{"formula": "VZr2S3Se3", "sg": "P3m1", "xc": "PBEsol+DMFT", "largest lasting moment of a d shell in the paramagnet [μB]": 1.150, "largest instantaneous moment of a d shell [μB]": 2.011, "mass enhancement of the quasiparticles": 2.100}
{"formula": "Nb2AuC", "sg": "P63/mmc, #194", "xc": "PET-OMAD-S (machine-learned potential)", "lowest optical phonon at the zone centre (negative if imaginary) [cm⁻¹]": 56.09}
{"formula": "CsRbH2Se2", "sg": "Pm, #6", "xc": "MACE-MPA-0 (machine-learned potential)", "remark": "doubtful: it relaxed to a cell whose proportions differ from the given one's by over 8%", "shear modulus (Hill average) [GPa]": 5.19, "Young's modulus (Hill average) [GPa]": 13.67, "Poisson's ratio (Hill average)": 0.316, "longitudinal speed of sound in a polycrystal [km/s]": 2.409, "transverse speed of sound in a polycrystal [km/s]": 1.248, "elastic Debye temperature [K]": 131.8}
{"formula": "Ga3Al2AsSb4", "sg": "R3m, #160", "case": "ε_[0001] = -1.6%, uniaxial", "xc": "GGA-PBEsol", "remark": "without LO-TO splitting", "highest zone-center phonon [cm⁻¹]": 332}
{"formula": "ZrMo2C", "sg": "Cmmm", "case": "on the lattice of ZrTa2C", "xc": "r²SCAN+SOC", "density of states within about 0.2 eV of the Fermi level [states/eV per atom]": 0.862, "mean Fermi velocity [10⁵ m/s]": 3.048}
{"formula": "Sr2LuBiO6", "sg": "Fm-3m, #225", "xc": "HSE06 hybrid DFT", "calculated band gap [eV]": 3.83}
{"formula": "L11 PtAg", "sg": "R-3m, #166", "xc": "HISS", "calculated band gap [eV]": 0.00}
{"formula": "Ta4CN3", "sg": "P2/m, #10", "xc": "r²SCAN+SOC", "density of states within about 0.2 eV of the Fermi level [states/eV per atom]": 0.302}
{"formula": "MgAcGeBr", "sg": "R-3m, #166", "case": "at 1.5 GPa", "xc": "r²SCAN+D3(BJ)", "remark": "without LO-TO splitting", "highest zone-center phonon [cm⁻¹]": 288}
{"formula": "Ba2AuCuAl6", "sg": "R-3m, #166", "xc": "r2SCAN meta-GGA", "volume [Å³ per atom]": 23.4}
{"formula": "Be4CdZn3Se8", "sg": "P3m1, #156", "xc": "DFT-LDA", "calculated smallest direct gap [eV]": 1.348}
{"formula": "ScBiO4", "sg": "Cmmm", "xc": "mBJ", "calculated band gap [eV]": 1.65}
{"formula": "Al3GaSb2Bi2", "sg": "Fmm2, #42", "case": "ε_[010] = -1%, uniaxial", "xc": "PBEsol+D3(BJ)", "volume [Å³ per atom]": 29.2}
{"formula": "CsHg2InSe4", "sg": "I222", "xc": "GGA-PBEsol", "remark": "doubtful", "hole mass (harmonic mean over directions) [m_e]": 1.184}
{"formula": "SnSi5", "sg": "Imm2, #44", "xc": "PET-OMAD-S (machine-learned potential)", "formation energy [eV per atom]": 0.07}
{"formula": "MgZnS2", "sg": "P3m1", "case": "+2.4% biaxial strain in the (0001) plane, other dimensions held", "xc": "DD-RSH-CAM", "calculated band gap [eV]": 4.13}
{"formula": "Sc2InN3", "sg": "P-3m1, #164", "case": "ε_[0001] = +0.5%, uniaxial", "xc": "WC", "calculated smallest direct gap [eV]": 2.004}
{"formula": "Sr2BiCl", "sg": "R-3m, #166", "xc": "GGA-PBEsol", "electron effective mass [electron masses]": 0.14}
{"formula": "Y2C electride", "sg": "R-3m", "xc": "r2SCAN meta-GGA", "remark": "without LO-TO splitting", "highest zone-center phonon [cm⁻¹]": 402}
{"formula": "Y2AsTe", "sg": "R3m, #160", "xc": "SevenNet-0 (machine-learned potential)", "bulk modulus [GPa]": 62}
{"formula": "Y2GeS", "sg": "I-42d", "xc": "r2SCAN meta-GGA", "remark": "without LO-TO splitting", "highest zone-center phonon [cm⁻¹]": 261}
{"formula": "CsRb2BiF6", "sg": "R3, #146", "xc": "PBEsol+D3", "bulk modulus [GPa]": 30}
{"formula": "La6MoO12", "sg": "R-3, #148", "case": "(10-10)-plane biaxial strain: +0.75%", "xc": "GGA-PBEsol", "remark": "without LO-TO splitting", "highest zone-center phonon [cm⁻¹]": 704}
{"formula": "Sr2BeAs2", "sg": "Cmc21", "xc": "vdW-DF3-opt1", "volume [Å³ per atom]": 25.8}